Calculated properties

Calculations on RbCl2 in I4/mmm with DFT-LDA yield a volume of 30.5 Å^3/atom. With r2SCAN meta-GGA, we obtain for Al substituting for Sc (4-fold site) in Sc5AgSe8 in I-4m2 (1 in 10) a substitutional energy of 1.94 eV. Calculations on Al substituting for Sn in Hf5SnSb2 in C2/c (1 in 4) with r2SCAN+D3(BJ)-ATM yield a substitutional energy of -0.70 eV. With DFT (PBEsol), we obtain for the Na_Mg defect in K2MgC2O6 in R-3m (substituted fraction x = 1/4) a substitutional energy of 3.18 eV. Calculations on Ni8In2P in P4/mmm with DFT (PBEsol) yield a mean density of states in a window of roughly ±0.4 eV centred on EF of 0.848 states/eV per atom. With r2SCAN+D3(BJ), we obtain for the (001) surface of SrLa2SnO6 in P21/c (12.0-Å-thick slab) an E_vac − E_CBM of 2.73 eV. Calculations on Re substituting for Ti in corundum-type Ti2O3 in R-3c (1 in 16) with MACE-MPA-0 (machine-learned potential) yield a substitutional energy of 5.49 eV. With HISS, we obtain for filled skutterudite BaFe4Sb12 a mean density of states in a window of roughly ±0.4 eV centred on EF of 0.265 states/eV per atom, a spin polarisation near the Fermi level of 41.94 % and a maximum spin magnetic moment on a single atom of 2.097 μB.